Simulation summary

Within r2SCAN, Os on the Al site in AlTi2N in P63/mmc is found to have a QTAIM atomic charge q(Os) of -3.10 e, a magnetic moment on the Os atom of 0 μ_B, a V_rel of -2.5 Å^3, a shortest Os-Ti interatomic distance of 2.80 Å and a shortest Os-Al interatomic distance of 2.88 Å.
Within r2SCAN, Os diffusing by the vacancy mechanism in AlIr in Pm-3m (from substitutional Os on the Al sublattice plus an Al vacancy, the most stable pair having Os on an Ir site) is found to have a QB(Os, TS) from Bader charge analysis of -2.31 e, a m_Os at the TS of 0 μ_B, a relaxation volume at the saddle point of 4.3 Å^3, a minimum Os-Al distance at the transition state of 2.31 Å and a minimum Os-Ir distance at the transition state of 2.56 Å.
Within r2SCAN, a substitutional Os dopant in Mo in Im-3m is found to have a QTAIM atomic charge q(Os) of -1.23 e, a magnetic moment on the Os atom of 0 μ_B, a V_rel of -1.5 Å^3 and a shortest Os-Mo interatomic distance of 2.74 Å.
Os on Ni's site in NiAl in Pm-3m was studied in r2SCAN, where its QTAIM atomic charge q(Os) equals -3.78 e, its magnetic moment on the Os atom equals 0 μ_B, its V_rel equals 4.5 Å^3, its shortest Os-Al interatomic distance equals 2.52 Å and its shortest Os-Ni interatomic distance equals 2.86 Å.